Calculated properties

- chalcopyrite manganese germanium phosphide: HSE06+D3 net moment 0.0 μB per atom
- Na9Fe3S8 (sodium iron sulfide) (#8): r2SCAN net moment 0.0 μB per atom
- K5Te3 (I4/m): r2SCAN+rVV10 density 3.25 g/cm³, energy above competing phases -20 meV/atom, cohesive energy 2.69 eV/atom
- Br2 Pb5 S4 (#12): HSE06 calculated least direct gap 1.48 eV
- CaAl2Si2-type BaCd2As2: HSE06 with spin-orbit coupling excess of the least direct gap over the band gap by HSE06 with spin-orbit coupling 0.00 eV, narrowing of HSE06's band gap by spin-orbit coupling 0.11 eV
- B2 Fe1 O6 V1 (#148): r2SCAN+U energy of formation -2.4 eV per atom
- Ga4SeS5 (Pmm2), gap: HSE06, wavelength: 589, thickness: 500: r2SCAN+rVV10 with independent particles and HSE06's gap, where absorption reaches 1 per μm (remark: 0.78 eV above the gap) photon energy at which absorption reaches 1 per μm 2.61 eV
- BaMgBiI (barium magnesium bismuth iodide) (#164): r2SCAN+rVV10 net moment 0.0 μB per atom
- F2 Hg1 O4 Zr2 (#12): DD-r2SCANH with spin-orbit coupling excess of the least direct gap over the band gap by DD-r2SCANH 0.04 eV
- Lu3InO6 (lutetium indium oxide) (#146): r2SCAN+U energy of formation -3.4 eV per atom
- lithium iron orthosilicate (Li2FeSiO4) (#74): r2SCAN+U calculated least direct gap 2.75 eV
- Cr4 H3 O8 (#8): r2SCAN+U net moment 0.7 μB per atom
- HgReCl6 (mercury rhenium chloride) (#146): HSE06 energy of formation -0.8 eV per atom
- F4 O1 Rb1 Ta1 (#12): r2SCAN+rVV10 shear modulus 29 GPa, Young's modulus 70 GPa
- La2PoTe (R-3m): r2SCAN+rVV10 net moment 0.0 μB per atom
- intermetallic LuFe4Al8 (#139): r2SCAN net moment 0.5 μB per atom